First-principles data

Within r²SCAN+rVV10, ordered Sb2Se2.5S0.5 (space group P2_1/m, no. 11) is found to have a mean atomic volume of 27.5 Å^3/atom.
Nb2LaBaO3N3 (space group Pmc2_1, no. 26) was studied in r²SCANh, where its mean atomic volume equals 13.7 Å^3/atom.
Y6LuSbSe7 (space group F-43m, no. 216) was studied in r²SCAN, where its mean atomic volume equals 26.2 Å^3/atom.
WNbO2Cl4 (space group Cm, no. 8) was studied in optB86b-vdW, where its mean atomic volume equals 19.6 Å^3/atom.
Within r²SCAN+rVV10, Rb3LiCl4 (space group R-3c) is found to have a mean atomic volume of 31.1 Å^3/atom.
Within r²SCAN+U, TaMo2O6 (space group P42nm) is found to have a mean atomic volume of 11.8 Å^3/atom.
W2SnO6 (space group P4_2/mnm, no. 136) was studied in r²SCAN+U, where its mean atomic volume equals 11.9 Å^3/atom.
KNaCaSiS4 (space group P21) was studied in HSE06, where its mean atomic volume equals 24.4 Å^3/atom.
GaGePN4 (space group R3, no. 146) was studied in r²SCAN, where its mean atomic volume equals 11.4 Å^3/atom.
Within r²SCAN+rVV10, PrLaTe2 (space group R-3m, no. 166) is found to have a mean atomic volume of 33.1 Å^3/atom.
Within vdW-DF3-opt2, Tc2PdO8 (space group P-4, no. 81) is found to have a mean atomic volume of 16.6 Å^3/atom.
Ba2TaO4 (space group Pnma) was studied in r²SCAN, where its mean atomic volume equals 19.4 Å^3/atom.
Within r²SCAN, RbCuF3 (space group I4/mcm) is found to have a mean atomic volume of 14.2 Å^3/atom.
Zn2AgTlAs2Se4S2 (space group I222, no. 23) was studied in r²SCAN, where its mean atomic volume equals 25.0 Å^3/atom.
Ni2La2O5 (space group C2/c, no. 15) was studied in r²SCAN+U, where its mean atomic volume equals 12.7 Å^3/atom.
BeB2S4 (space group I-4, no. 82) was studied in r²SCAN, where its mean atomic volume equals 14.1 Å^3/atom.
Within rev-vdW-DF2, InGaSe2S (space group Cmc21) is found to have a mean atomic volume of 24.8 Å^3/atom.
ZnLiSiB6 (space group Cmce, no. 64) was studied in r²SCAN, where its mean atomic volume equals 11.2 Å^3/atom.
FeK2GeO4 (space group C222_1, no. 20) was studied in r²SCAN+U, where its mean atomic volume equals 15.8 Å^3/atom.
Within r²SCAN, Ta3SiC (space group Cmcm) is found to have a mean atomic volume of 14.2 Å^3/atom.
Ni6SbO8 (space group Fm-3m, no. 225) was studied in r²SCAN, where its mean atomic volume equals 10.2 Å^3/atom.
Cs4Ge4O6SeS3 (space group R3m, no. 160) was studied in HSE06, where its mean atomic volume equals 31.4 Å^3/atom.
Fe3Co (space group P4/mmm) was studied in r²SCAN, where its mean atomic volume equals 11.5 Å^3/atom.
La4C3 (space group I-43d, no. 220) was studied in r²SCAN, where its mean atomic volume equals 22.0 Å^3/atom.